Simulation summary

mTASK gives ICl3 (P-1) (at 1.5 GPa) a harmonic mean of the directional hole effective masses of 2.007 m0.
BEEF-vdW predicts that FrAgCu2S2 (No. 12) has a harmonic mean of the directional hole effective masses of 0.896 m0.
rVV10 predicts that C20H14N4 (No. 2) (remark: doubtful: the cell isn't fully relaxed) has a harmonic mean of the directional hole effective masses of 2.198 m0.
GGA-PBEsol predicts that Na2PbI4 (No. 74) has a harmonic mean of the directional hole effective masses of 0.149 m0, a G_VRH of 9.61 GPa, an E_Hill of 24.65 GPa, a Poisson's ratio (Voigt–Reuss–Hill average) of 0.282 and a v_L (polycrystal) of 2.555 km/s.
N12 gives NiNb2O6 (No. 113) (remark: doubtful) a harmonic mean of the directional hole effective masses of 4.218 m0.
r2SCAN meta-GGA gives Ga5AlP4Sb2 (Pmm2) a harmonic mean of the directional hole effective masses of 0.243 m0.
r2SCAN meta-GGA gives Mg6TeSe5 (No. 12) a harmonic mean of the directional hole effective masses of 0.406 m0, a G_VRH of 43.08 GPa, an E_Hill of 105.1 GPa, a Poisson's ratio (Voigt–Reuss–Hill average) of 0.220 and a v_L (polycrystal) of 5.273 km/s.
rev-vdW-DF2 predicts that PbH3Br (No. 36) (pressurized to 2.5 GPa) (remark: doubtful) has a harmonic mean of the directional hole effective masses of 0.865 m0.
rVV10 gives C12H6N2O2S (No. 14) (pressurized to 6 GPa) (remark: doubtful: the cell isn't fully relaxed) a harmonic mean of the directional hole effective masses of 2.381 m0.
SCAN+rVV10 gives HgAl4Sb4Te (No. 160) a harmonic mean of the directional hole effective masses of 0.183 m0.
mBEEF gives C8H18N2Te4 (No. 12) a harmonic mean of the directional hole effective masses of 1.348 m0.
r2SCAN meta-GGA gives Ba2Bi2O7 (No. 12) ((010)-plane biaxial strain: -3.6%, cell clamped out of plane) (remark: doubtful) a harmonic mean of the directional hole effective masses of 1.888 m0.
GGA-PBEsol predicts that SrAg2Te2 (No. 15) (remark: doubtful) has a harmonic mean of the directional hole effective masses of 0.382 m0.
r2SCAN+rVV10 gives monoclinic AlNbO4 (C2/m) (+1.6% uniaxial strain along [010]) (remark: doubtful) a harmonic mean of the directional hole effective masses of 3.047 m0.
optB88-vdW predicts that 4H-ZnS (P63mc) (+1.8% shear strain between [0001] and [1-100]) has a harmonic mean of the directional hole effective masses of 0.431 m0, an energy relative to the unstrained structure of 0.439 meV atom⁻¹ and a shear stress τ of 0.424 GPa. Experimentally, unstrained ZnS (phase not stated) has a hole mass of 0.59 m_e.
TM gives Ga5InP4Sb2 (Pmm2) a harmonic mean of the directional hole effective masses of 0.140 m0.
GGA-PBEsol gives Ga4SiC4 (No. 186) ((0001) plane strained biaxially by +1.5%) a harmonic mean of the directional hole effective masses of 0.471 m0 and a half-trace of the in-plane stress tensor (compression negative) of 6.277 GPa.
MN15-L predicts that Cs2Na2HfTe4 (No. 21) has a harmonic mean of the directional hole effective masses of 1.002 m0.
r2SCAN meta-GGA gives Al4As3Sb (I212121) a harmonic mean of the directional hole effective masses of 0.253 m0, a median optical transition energy of 4.569 eV and a total-energy difference E − E(ordered P-4m2) of -3.394 meV atom⁻¹.
DFT-LDA gives Na3AsS4 (No. 217) a harmonic mean of the directional hole effective masses of 0.862 m0.
rVV10 gives C4H4O2 (No. 4) (remark: doubtful) a harmonic mean of the directional hole effective masses of 3.204 m0.
r2SCAN meta-GGA predicts that hexagonal Al4SiC4 ((0001)-plane biaxial strain: -3%, cell clamped out of plane) has a harmonic mean of the directional hole effective masses of 1.046 m0, an energy relative to the unstrained structure of 34.49 meV atom⁻¹ and a half-trace of the in-plane stress tensor (compression negative) of -17.59 GPa.
DFT-LDA gives Rb2LiAuH6 (I4/mmm) a harmonic mean of the directional hole effective masses of 0.733 m0.
GGA-PBEsol predicts that Sr4Zr3SnO12 (P4/mmm) (at 2 GPa) has a harmonic mean of the directional hole effective masses of 1.316 m0.